Calculated properties

Compound, Case, Method, Remark, Result
gaseous HOCl, name: hypochlorous acid, G0W0@ωB97X-D3(BJ)//ωB97X-D3(BJ), -, "binding energy of occupied level 1 counted down from the HOMO, degenerate levels counted once 11.2 eV; binding energy of occupied level 2 counted down from the HOMO, degenerate levels counted once 12.2 eV; binding energy of occupied level 3 counted down from the HOMO, degenerate levels counted once 15.0 eV; binding energy of occupied level 4 counted down from the HOMO, degenerate levels counted once 15.8 eV; binding energy of occupied level 5 counted down from the HOMO, degenerate levels counted once 18.4 eV"
amorphous In-Ga-Zn-O (In:Ga:Zn = 3:1:2), "In atom (bonded to 5 O; 3.23 Å from the defect) at an O vacancy holding two H (charge 0; as two H on metals; the missing O was bonded to 1 In and 2 Zn; nearest metals Zn at 2.0 Å, In at 2.0 Å, Zn at 2.3 Å, In at 3.2 Å and Ga at 3.5 Å)", LAK on r²SCAN geometries, "such values missed their lab check, which had only other elements; a learned potential made the glass", C_Q (e²qQ/h) of ¹¹⁵In -169 MHz
amorphous In-Ga-Zn-O (In:Ga:Zn = 1:4:1), "O atom (neighbours Ga at 1.93 Å (which has 4 O), Ga at 1.94 Å (4 O), In at 2.33 Å (5 O), In at 2.41 Å (5 O); 2.8 Å from the defect) at an O vacancy (charge +2; the missing O was bonded to 3 Ga; nearest metals Ga at 1.7 Å, Ga at 2.3 Å, Ga at 2.3 Å, Ga at 3.4 Å and Ga at 3.6 Å)", HSE06 ΔSCF on r²SCAN geometries, "not checked against measurements; a learned potential made the glass; without the cell's charged background, about 0.2 eV higher per unit of positive charge", "O 1s chemical shift in binding energy, referenced to the average of all O sites in the defect-free film 0.72 eV"
cleavage of HCOOH* into CHOH* and O* on the (0001) face of ruthenium predosed with 1.3 chd per square nanometre, "1.59 nm² cell, chd: 1,3-cyclohexadiene", harmonic transition-state theory on rev-vdW-DF2, this method missed its lab check on clean surfaces' barriers; an adsorbed state may be short-lived; the search may have missed a lower arrangement of the layer, log10 of the reverse reaction rate per site in s⁻¹ at unit coverages and 300 °C 1.7
"layered hexagonal ZnO alloyed with Cd (8.33% of the cation sublattice), flat layers imposed", "clamped to the wurtzite phase's (0001) plane at -2% biaxial strain, one quasi-random Zn44Cd4O48 cell", DFT (LDA), not checked against measurements, unit-cell parameter a 3.153 angstrom; c-axis length 5.369 angstrom
"uncovered, distorted (100) face of TaN in its cubic phase", "surface Ta atom (bonded to 5 N, and to N of the adsorbate; 0.6 Å below the adsorbate-free surface's top heavy atom) beside intact adsorbed NH3, coverage 0.65 per nm²", r²SCAN+rVV10, "the thin slab distorts; the surface is metastable, as it has a lower form", shortest Ta–N bond length 2.21 angstrom; Ta-N bond length (max) 2.27 angstrom; length of the Ta-N bond to the adsorbed species 2.27 angstrom
tellurium-doped BP (F-43m) with a dopant concentration of 6.7×10²⁰ atoms/cm³ (1.56% of the phosphorus replaced), "periodic array of neutral dopants, at the undoped r2SCAN lattice, no spin-orbit coupling", LAK on r²SCAN geometries, not checked against measurements, "Fermi level position above the CBM (pristine host, same electron density, compensating jellium) 0.188 eV"
CaMgSi₂O₆ (amorphous), one H2O molecule, r²SCAN+rVV10, "not checked against measurements; a learned potential made the glass; for the intact gas, which may also react with the glass; in some cells the gas reacts beyond the saddle, or a lower path may be missing, or one of the path's saddles is unconfirmed, so the barrier may be too low", "overall permeation barrier along the optimal minimum-energy path (MEP) through the glass, referenced to the isolated gas species (5-cell median) 0.29 eV; permeation barrier height ΔE‡ + ΔZPE (highest point of the easiest path through the glass minus the free gas, median of 5 cells) 0.42 eV; median Ea for diffusion (highest transition state on the easiest route through the glass vs. the most stable site, n = 5 cells) 1.71 eV; diffusion activation barrier ED with zero-point vibrational energy (deepest well to the highest point on the easiest path through the amorphous matrix, median for 5 cells) 1.73 eV"